Computed values

According to r2SCAN+rVV10, tantalum cluster containing 3 atoms on alpha-cristobalite SiO2(101), single silanol density 4.9 per nm² (lowest-energy 2D structure, lying flat) (remark: may include a change of the surface itself) has a shortest Ta-Ta distance within the cluster of 2.39 Å, a shortest distance to a surface O atom of 2.14 Å, a net Bader charge on the cluster of 1.14 e, a net Hirshfeld spin moment on the cluster of 2.8 μB and an adhesion energy against the free cluster frozen in this shape (positive if bound) of 3.15 eV.